First-principles data

the loss of SH from AsCl2(SH) to give AsCl2 in the gas phase was studied in B2GP-PLYP-D3(BJ)//ωB97X-D3(BJ) (remark: not checked against measurements), where its bond dissociation energy at 0 K equals 2.45 eV. Cleavage through a sheet of Fe on Co sites in the (0001) plane of Co (P63/mmc) (4.78 Fe per nm² or 1 per 4 primitive cells of the plane, neutral cell, cut between atomic planes 1.98 Å apart) was studied in RPBE on rescaled PBEsol geometries (remark: not checked against measurements), where its relaxed work of separation (both faces together) equals 3.79 J/m². the reaction TiCpCl* → TiCl* + (Cp)* on Al-terminated γ-TiAl(110) was studied in optB88-vdW//rev-vdW-DF2 (remark: the same calculation in rev-vdW-DF2 missed its lab check; the saddle has no imaginary mode on a rigid slab), where its activation barrier from the adsorbed reactant equals 1.70 eV. Within PW6B95-D3(BJ)//ωB97X-D3(BJ), the gas-phase protolysis ScBr3 + CH3OH → Sc(CH3O)Br2 + HBr (remark: the same calculation in ωB97M-V missed its lab check on transition metals' reaction enthalpies) is found to have a reaction enthalpy at 298 K of 9.5 kJ/mol. tetragonal (P42/nmc) ZrO2 (clamped to the polar phase's (001) plane at -2% biaxial strain, in its own lowest orientation) was studied in r2SCAN+rVV10 (remark: this method missed its lab check), where its mean static permittivity (at fixed strain) equals 38.5, its static permittivity normal to the film (at fixed strain, with its fourfold axis in the film's plane) equals 52.7, its lowest principal static permittivity (at fixed strain) equals 18.3, its middle principal static permittivity (at fixed strain) equals 44.5 and its highest principal static permittivity (at fixed strain) equals 52.7. Within ωB97M-V//ωB97X-D3(BJ), the gas-phase dissociative ionization e⁻ + GeCl3(OMe) → GeCl2(OMe)⁺ + Cl + 2 e⁻ (remark: not checked against measurements) is found to have a thermochemical threshold energy at 0 K of 11.90 eV. Within r2SCAN on r2SCAN+rVV10 geometries, a Zn atom (in C2H5Zn; bonded to C, and to 3 Rh of the surface) of the adsorbed product of the step ZnEt2 → ZnEt* + Et* on bare Rh(111) (coverage 1.01 per nm²) (remark: the product may have lower forms) is found to have a Bader charge of Zn (ground state) of 0.56 e, a Bader charge of Zn (with the core hole, counting its charge) of 0.89 e and an adsorbate's gain of Bader electrons with the core hole (which overstates the charge transfer) of 0.73. Within HSE06 on r2SCAN geometries, an O atom (bonded to 2 Ga and 1 Zn; 2.51 Å from the defect) at an O vacancy holding one H (charge -1; as H on metal; the missing O was bonded to 2 Ga and 2 Zn; nearest metals Zn at 2.0 Å, Ga at 2.0 Å, Zn at 2.0 Å, Ga at 2.4 Å and Zn at 3.3 Å) in non-crystalline InGaZnO4 (remark: such values missed their lab check; a learned potential made the glass; metals trap two of the electrons, and in HSE06 such forms are almost never as stable as charge +1) is found to have a quadrupole coupling C_Q of ¹⁷O of 3.28 MHz.